Computed values

trigonal CuBeTe₂ (P3̄m1, no. 164) / optB86b-vdW / E_form -0.10 eV atom⁻¹
trigonal BaSc₆Se₉ (P3̄1m, no. 162) / DFT (r2SCAN) / incompressibility 44 GPa